Calculations on AlGaAs2 (100) [P-4m2] [zincblende (110)] with a SiGe (110) [F-43m] overlayer, lattice match 3 with r2SCAN+rVV10 with HSE06 band edges (remark: this method missed its lab check) yield a valence band step from the substrate to the film of 0.51 eV and a conduction band step from the substrate to the film of -0.23 eV.
Calculations on K3AuO (100) [Pm-3m] with a FeS2 (100) [Pa-3] overlayer with r2SCAN+rVV10 with HSE06 band edges yield a valence band step from the substrate to the film of -1.47 eV and a conduction band step from the substrate to the film of -0.64 eV.
With a dielectric-dependent hybrid with spin–orbit coupling, we obtain for the LaScO3/KTaO3 heterojunction, pseudomorphic on GdScO3(001) (remark: this method failed a lab check: barrier for electrons) a conduction band step from the first layer to the second layer of -2.581 eV.
With r2SCAN+rVV10 with HSE06 band edges, we obtain for TlErS2 (0001) [R-3m] with an In4Sn3O12 (001) [P-1] overlayer (remark: 4f levels left out) a valence band step from the substrate to the film of -3.06 eV and a conduction band step from the substrate to the film of -2.09 eV.
With r2SCAN+rVV10, we obtain for a film of Na (110) on CoSi (110) an ideal work of separation of 1.56 J/m^2, an interfacial work of adhesion (bounded above by 2γ of the metal) of 0.53 J/m^2, a Young contact angle θ_Y of 0 degrees and a vertical distance across the interface of 1.76 angstrom.
Calculations on ZrMo2 (111) [Fd-3m] on a Th (111) [Fm-3m] substrate with r2SCAN+rVV10 yield an ideal work of separation of 3.78 J/m^2, a minimum interfacial distance of 2.76 angstrom and a contact potential difference Φ(film) − Φ(substrate) of 1.07 eV.
With r2SCAN+rVV10, we obtain for YSi2 (10-11) [P6/mmm] on a HfO2 (010) [Pbca] substrate (remark: this method failed a lab check: work of separation) an ideal work of separation of 1.69 J/m^2.
Calculations on ZrO2 (100) [P4_2/nmc] (distorted by relaxation) on a RuAl (110) [Pm-3m] substrate with r2SCAN+rVV10 (remark: an idealized interface; this method failed its lab check) yield a high-frequency (clamped-ion) inverse interface capacitance of -0.3 m²/F and an interface contribution to EOT (frozen ions) of -0.1 angstrom.